Computed values

Crystal & Case & Theory & Remark & Result \\
\hline
bare Cu(111) & reaction C2H2N3* + H2 → triazole + H* at a full inhibitor layer of 1,2,4-triazole (bound by triazole → C2H2N3* + ½ H2; 5.4 per nm²), 1.48 nm² cell & r2SCAN+rVV10 & this method missed its lab check on layers' densities and losses & reaction energy (from the separated reactants to the adsorbed products) -0.14 eV; reaction energy (from the separated reactants to the separated products) 0.52 eV; desorption energy of the gaseous product 0.65 eV \\
amorphous HfO2 with 6.7 OH per nm² & reaction Hf(NMe2)4 → HfC8H24N4(H)* (in which the surface's O-H bond parts, with what it took from the surface in brackets; Hf(NMe2)4 = tetrakis(dimethylamido)hafnium) at a full inhibitor layer of butanoic acid (bound by nPrCOOH + OH* → C4H7O2* + H2O; 5.0 per nm²), less one molecule per cell,, 1.19 nm² cell & ωB97M-V//r2SCAN+rVV10 & not checked against measurements; a product has no bond to the surface, and might desorb; one patch of a glass that a learned potential made & reaction energy (from the separated reactants to the adsorbed products) -0.20 eV \\
model SiOCH: methylated a-SiO2, 2.8 Si-CH3 nm⁻², 1.4 OH nm⁻² & reaction O-[C3H9Si]* + Si(OH)(OtBu)3 → O-Si(OtBu)3* + [C3H9Si]OH (Si(OH)(OtBu)3 = tris(tert-butoxy)(hydroxy)silane) at a full inhibitor layer of (dimethylamino)trimethylsilane (bound by SiMe3(NMe2) + H* → SiC3H9* + C2H7N; 0.7 per nm²), 1.45 nm² of surface per supercell & r2SCAN+rVV10 & not checked against measurements; one patch of a glass that a learned potential made; the slab may have a lower form & reaction energy (from the separated reactants to the adsorbed products) -0.81 eV; reaction energy (from the separated reactants to the separated products) -0.27 eV \\
clean Ru(0001) surface & reaction Ru(tmm)(CO)3 → Ru(tmm)(CO)3* (between the inhibitors; Ru(tmm)(CO)3 = tricarbonyl(trimethylenemethane)ruthenium) at a full inhibitor layer of (tert-butyl)(dimethylamino)dimethylsilane (bound by SiMe2(tBu)(NMe2) → SiC8H20N* + ½ H2; 1.9 per nm²), 1.57 nm² of surface per supercell & rev-vdW-DF2//r2SCAN+rVV10 & not checked against measurements; the inhibitors move aside, over an unknown barrier & reaction energy (from the separated reactants to the adsorbed products) -1.21 eV \\
bare W(110) & reaction [C6H5FN]* + MoCl5 → Cl* + [C6H5FN]MoCl4* at a full inhibitor layer of FC6H4NH2 (bound by FC6H4NH2 → C6H5NF* + ½ H2; 2.7 per nm²), 1.48 nm² cell & r2SCAN+rVV10 & not checked against measurements & reaction energy (from the separated reactants to the adsorbed products) -2.02 eV \\